crystal  system  theory  average effective coordination number of Al  mean bond distance of Al to its bonded neighbours [Å]  average effective coordination number of Mg  mean bond distance of Mg to its bonded neighbours [Å]  average effective coordination number of W  mean bond distance of W to its bonded neighbours [Å]
ZB AlN containing 12.5% magnesium and 4.17% tungsten (cation basis)  stress-free, one quasi-random Al40Mg6W2N48 cell  r2SCAN+rVV10  3.9  1.892  3.8  2.031  4.0  1.868